Crystal; Space group; Theory; K_0 [GPa]
HgGaSe2 (mercury gallium selenide); R-3m; PET-OMAD-S (machine-learned potential); 66
YInCO; R-3m; HSE12; 143
Sc2ZrPdPt2; C2/c; PBEsol; 144
GaAlPBi; Pmm2; PBEsol; 58
Sn4Ge2SeTe5; P3m1; PET-OMat-S (machine-learned potential); 27
LaAuZn2Ge; I4mm; PET-OMat-S (machine-learned potential); 80
Al-Zr-Ti compound Al2ZrTi; P4mm; PBEsol; 106
Ca6SiGeO2; Fm-3m; BEEF-vdW; 56